Compound	Symmetry	Case	Functional	Remark	Result
Mo$_{6}$SbTe$_{8}$	R-3	-	PBEsol	-	atomic volume 24.0 Å³/atom
Zr4Hf3N7	C2/m	+2% biaxial strain in the (001) plane	MACE-MPA-0 (machine-learned potential)	-	E(ε) − E(0) 12.39 meV atom⁻¹; mean in-plane stress σ$_{∥}$ (positive = tensile) 8.136 GPa
1T-CrSe$_{2}$	-	(0001) in-plane biaxial strain of -1.5%	rev-vdW-DF2	-	magnetic moment per atom 0.72 Bohr magnetons per atom
ScCu$_{2}$PS$_{2}$	I4/mmm	-	PBEsol	-	ρ 4.152 g/cm³; average distance from each atom to its closest neighbor 2.392 Å; unit cell dimension a 3.672 Å; unit cell dimension c 15.85 Å; average Sc-site bond length (6 nearest neighbors) 2.595 Å
rhombohedral RuLaBa2O6	R-3	external pressure of 1.5 GPa	PBE	-	unit cell dimension a 6.097 Å; unit cell dimension c 14.66 Å; ρ 6.444 g/cm³; average distance from each atom to its closest neighbor 2.168 Å
Pb$_{3}$V$_{2}$O$_{7}$	I4/mmm	-	r2SCAN	-	computed energy gap 0.00 eV
Cd$_{5}$Ga$_{3}$	C2/m	same cell size and shape as Tl$_{5}$Ga$_{3}$	PBEsol	-	average distance from each atom to its closest neighbor 3.121 Å; average Cd-site bond length (12 nearest neighbors) 3.275 Å
Hf$_{8}$C$_{5}$	R-3m	-	WC	doubtful: it includes the strain energy of another functional's geometry	formation energy from the elements -0.86 eV atom⁻¹